Calculated properties

With r²SCAN, we obtain for Ir3 Zn1 [No. 187] (at the lattice parameters of Co3Zn) a mean distance to the nearest neighbour of 2.471 Å and a mean distance from the Ir site to its 12 nearest neighbours of 2.533 Å.
With r2SCAN+rVV10, we obtain for F1 Na1 [No. 139] (remark: doubtful: two programs disagree under rVV10) a mean distance to the nearest neighbour of 2.236 Å, a lattice constant c of 12.66 Å and a mean distance from the Na site to its first shell of neighbours of 2.236 Å.
With HSE06, we obtain for Be2 Cd1 S4 Zn1 [No. 7] (at the lattice parameters of Be2ZnCdSe4) a mean distance to the nearest neighbour of 2.298 Å and a mean distance from the S site to its 4 nearest neighbours of 2.401 Å.
Calculations on Bi1 S1 Sb1 Se2 [No. 156] (at the lattice parameters of InSbSSe2) with r2SCAN+D3(BJ) yield a mean distance to the nearest neighbour of 2.793 Å and a mean distance from the Bi site to its 6 nearest neighbours of 2.861 Å.
Calculations on Ni1 Si1 [No. 59] (shear strain of +1.12% between the [001] and [010] directions) with r²SCAN yield a mean distance to the nearest neighbour of 2.330 Å, a shortest distance from Ni to its first shell of neighbours of 2.330 Å and a longest distance from Ni to its first shell of neighbours of 2.661 Å.
With HSE06, we obtain for As1 Ca2 Mg2 P3 Sr2 [No. 8] (shear strain of +1.5% between the [001] and [010] directions) a mean distance to the nearest neighbour of 2.760 Å, a shortest distance from Sr to its first shell of neighbours of 3.103 Å and a longest distance from Sr to its first shell of neighbours of 3.242 Å.
Calculations on K1 La1 Pb1 Se1 Te2 [No. 63] (at the lattice parameters of PbLaAgSeTe2) with r²SCAN yield a mean distance to the nearest neighbour of 3.012 Å and a mean distance from the K site to its 4 nearest neighbours of 2.996 Å.
With r²SCAN, we obtain for Lu6 O2 Pb3 [No. 139] (at the lattice parameters of La6Pb3O2) a mean distance to the nearest neighbour of 2.601 Å and a mean distance from the Lu site to its first shell of neighbours of 2.420 Å.
With r²SCAN, we obtain for ordered Cd0.5Hg0.5S [No. 5] ((010)-plane biaxial strain: +2.4%, cell clamped out of plane) a mean distance to the nearest neighbour of 2.439 Å and a longest distance from S to its first shell of neighbours of 2.832 Å.
Calculations on Hf2 O9 Pb1 Sr3 [No. 164] (at the lattice parameters of Ba3Hf2PbO9) with r²SCAN yield a mean distance to the nearest neighbour of 2.261 Å and a mean distance from the Sr site to its 12 nearest neighbours of 2.978 Å.
Calculations on YRhSe [F-43m] (on the lattice of YRhTe) with r²SCAN yield a mean distance to the nearest neighbour of 2.816 Å and a mean distance from the Se site to its 4 nearest neighbours of 2.816 Å.
With r²SCAN, we obtain for Ca1 O6 Pb2 Pt1 [No. 65] (uniaxial ε_[100] = +4.5%, ε⊥ = 0) a mean distance to the nearest neighbour of 2.136 Å, a shortest distance from Pt to its first shell of neighbours of 2.009 Å and a longest distance from Pt to its first shell of neighbours of 2.009 Å.
Calculations on Bi4 K1 Rb3 Sr4 [No. 107] ((001)-plane biaxial strain: +3.6%, cell clamped out of plane) with HSE06 yield a mean distance to the nearest neighbour of 3.531 Å, a shortest distance from Sr to its first shell of neighbours of 3.417 Å and a longest distance from Sr to its first shell of neighbours of 3.440 Å.
Calculations on Ag1 H6 Rh1 Sr1 [No. 216] (at the lattice parameters of CaAgRhH6) with r²SCAN yield a mean distance to the nearest neighbour of 1.834 Å and a mean distance from the Sr site to its 12 nearest neighbours of 2.481 Å.
Calculations on CsScGeBr3Cl3 [P1] (on the lattice of RbScGeBr3Cl3) with r²SCAN yield a mean distance to the nearest neighbour of 2.643 Å and a mean distance from the Cs site to its 6 nearest neighbours of 3.447 Å.
Calculations on Br1 F1 O1 Sn2 [No. 67] (shear strain of +3.6% between the [010] and [001] directions) with r²SCAN yield a mean distance to the nearest neighbour of 2.408 Å, a shortest distance from Sn to its first shell of neighbours of 2.235 Å and a longest distance from Sn to its first shell of neighbours of 2.654 Å.
Calculations on Al1 Hf2 N3 [No. 71] (at the lattice parameters of Hf2ZrN3) with r²SCAN yield a mean distance to the nearest neighbour of 2.205 Å and a mean distance from the Al site to its 6 nearest neighbours of 2.190 Å.
With r²SCAN, we obtain for As1 Li1 Sr1 [No. 187] (at the lattice parameters of LiSrP) a mean distance to the nearest neighbour of 2.735 Å and a mean distance from the As site to its 3 nearest neighbours of 2.472 Å.
Calculations on Al1 Ga4 Sr1 [No. 191] (at the lattice parameters of SrMgGa4) with r²SCAN yield a mean distance to the nearest neighbour of 2.751 Å and a mean distance from the Al site to its 12 nearest neighbours of 2.924 Å.
With HSE06, we obtain for Sr5MgS6 [C2/m] (+2.4% uniaxial strain along [010], other dimensions held) a mean distance to the nearest neighbour of 2.880 Å, a shortest distance from Mg to its first shell of neighbours of 2.765 Å and a longest distance from Mg to its first shell of neighbours of 2.864 Å.
Calculations on double perovskite Ca3WO6 ((100)-plane biaxial strain: +2.4%, cell clamped out of plane) with HSE06 yield a mean distance to the nearest neighbour of 2.053 Å, a shortest distance from Ca to its first shell of neighbours of 2.323 Å and a longest distance from Ca to its first shell of neighbours of 2.806 Å.
Calculations on ordered Sn0.125Si0.875 [No. 25] (at the lattice parameters of GeSi7) with r²SCAN yield a mean distance to the nearest neighbour of 2.335 Å and a mean distance from the Sn site to its 4 nearest neighbours of 2.507 Å.
Calculations on ScGa2N3 [Immm] (on the lattice of ScIn2N3) with GGA-PBEsol yield a mean distance to the nearest neighbour of 2.243 Å and a mean distance from the Ga site to its 6 nearest neighbours of 2.282 Å.
Calculations on NbMo2Si6 [C222] (+2% biaxial strain in the (001) plane, other dimensions held) with r²SCAN yield a mean distance to the nearest neighbour of 2.558 Å, a shortest distance from Nb to its first shell of neighbours of 2.603 Å and a longest distance from Nb to its first shell of neighbours of 2.775 Å.
Calculations on Ag1 H3 Pd1 [No. 194] (at the lattice parameters of KPdH3) with GGA-PBEsol yield a mean distance to the nearest neighbour of 2.000 Å and a mean distance from the Ag site to its 6 nearest neighbours of 2.854 Å.
With r²SCAN, we obtain for O2 Se1 Sr2 Te1 Zn2 [No. 156] (at the lattice parameters of Ba2Zn2O2SeTe) a mean distance to the nearest neighbour of 2.249 Å and a mean distance from the Sr site to its 3 nearest neighbours of 2.525 Å.
With r²SCAN, we obtain for Al2 Pt1 Rh1 [No. 119] (at the lattice parameters of PtNiAl2) a mean distance to the nearest neighbour of 2.556 Å and a mean distance from the Rh site to its 12 nearest neighbours of 2.659 Å.
With HSE06, we obtain for As4 Ga2 Si1 Zn1 [No. 121] ((100)-plane biaxial strain: +2%, cell clamped out of plane) a mean distance to the nearest neighbour of 2.433 Å, a shortest distance from Si to its first shell of neighbours of 2.396 Å and a longest distance from Si to its first shell of neighbours of 2.396 Å.
Calculations on Cd1 S1 Se5 Zn5 [No. 8] (shear strain of +2.4% between the [001] and [010] directions) with GGA-PBEsol yield a mean distance to the nearest neighbour of 2.413 Å, a shortest distance from S to its first shell of neighbours of 2.317 Å and a longest distance from S to its first shell of neighbours of 2.367 Å.
Calculations on Ba1 Li1 S1 Sc1 Se2 [No. 63] ((100)-plane biaxial strain: +2%, cell clamped out of plane) with r²SCAN yield a mean distance to the nearest neighbour of 2.605 Å, a shortest distance from S to its first shell of neighbours of 2.376 Å and a longest distance from S to its first shell of neighbours of 2.688 Å.
Calculations on O3 Sb1 Y1 [No. 160] (at the lattice parameters of InSbO3) with r²SCAN yield a mean distance to the nearest neighbour of 2.003 Å and a mean distance from the Y site to its 6 nearest neighbours of 2.207 Å.
Calculations on Cd1 Mo1 N2 [No. 186] (at the lattice parameters of ZnMoN2) with GGA-PBEsol yield a mean distance to the nearest neighbour of 1.985 Å and a mean distance from the Cd site to its 4 nearest neighbours of 2.138 Å.